formula & case & method & work function [eV] \\
\hline
clean ruthenium (0001) surface & inhibitor layer of 3-hexyne (bound by hexyne → C6H9* + ½ H2), 1.57 nm² supercell, coverage of 0.6 molecules/nm² & r2SCAN+rVV10 & 4.58 \\